gaseous Co(CO)(NO), name: carbonyl(nitrosyl)cobalt by ωB97M-V//ωB97X-D3(BJ) (remark: spin-contaminated) → Co 3d character of the added electron's orbital in the geometry-optimised anion 35 %, C 2p character of the added electron's orbital in the geometry-optimised anion 23 %, O 2p character of the added electron's orbital in the geometry-optimised anion 19 %, N 2p character of the added electron's orbital in the geometry-optimised anion 17 %, contribution from outside the free atoms' occupied shells to the extra electron's orbital in the optimised anion 5 %, root-mean-square orbital radius r_rms of the excess electron (relaxed anion) 1.9 Å
the first transition state in the aqueous cleavage of the Si-Si bond of SiH-Si across the dimer of a nine-atom cage cut from Si(100) and capped with H (a cluster model of silicon) by HF2⁻, 3 further explicit waters, etchant at 1 mol/L, associative path; at this point: Si-F forms by ωB97M-V/SMD//B3LYP-D4 → Si-Si Wiberg bond order (bond to the leaving group) 0.96, central Si atomic charge (IAO) 0.24 e, IAO charge on the leaving Si 0.07 e, WBI of the forming Si–F bond 0.14
SrRh2P2 (space group I4/mmm), r2SCAN structure by PBEsol + Boltzmann transport with a constant relaxation time (remark: the same calculation in r2SCAN missed its lab check on Hall coefficients for a constant mean free path; the mean Hall coefficient's sign depends on the scattering that is assumed) → low-field Hall coefficient R_0 for H ∥ a at T = 295 K 0.351 ×10⁻¹⁰ m³/C, low-field ordinary Hall coefficient R_H at 295 K for B ∥ c 0.539 ×10⁻¹⁰ m³/C, directional mean of the ordinary Hall coefficient for ω_cτ ≪ 1 at 295 K (R_H < 0 for electrons) 0.414 ×10⁻¹⁰ m³/C
the reaction cyclo[CCHCHCHCHCH]* → CHCHCHCHCHC* on N/Ti-terminated TiN(100) by harmonic transition-state theory on rev-vdW-DF2 (remark: this method missed its lab check on barriers) → log₁₀ of the forward rate constant k_f (s⁻¹) at 200 °C -10.3, log₁₀ of the forward rate constant k_f (s⁻¹) at 300 °C -6.4, log₁₀ of the forward rate constant k_f (s⁻¹) at 400 °C -3.7, lg(k_rev/s⁻¹) at 300 °C 10.5